DFT results

Crystal	Space group	Theory	Formation energy from the elements [eV/atom]
orthorhombic SrMg2Pd	Cmcm	r2SCAN+rVV10	-0.4
monoclinic Sm2Bi4O9	P2	HSE06	-1.9
tetragonal CsIr2B2	I4/mmm	r2SCAN	-0.3
rhombohedral InZrS2	R-3m	r2SCAN	-1.3
trigonal Zn2Th5As2N6	P-3m1	r2SCAN	-1.5
tetragonal LaPdBi	P-4m2	r2SCAN+rVV10	-1.0
tetragonal KCuTe	P4/nmm	r2SCAN+rVV10	-0.6
hexagonal V7W3Si6	P-62m	LDA	-0.5